N vacancy near the interface of SiO2 on Si3N4 (model 2), 2.2 Å into the amorphous Si3N4 from interface 2, at a site bonded to 3 Si
functional: HSE06 hybrid DFT
remark: one site in one model; a metastable level; the glass itself may hold the carrier; not converged with the cell's size; this method missed its lab check; includes rebonding
vertical transition level relative to the a-Si3N4 valence band maximum, q = +2 → +1: 1.79 eV
Franck-Condon relaxation energy in charge state +1 after the vertical transition from +2: 1.44 eV
ΔQ (+2/+1): 3.3 amu^½ Å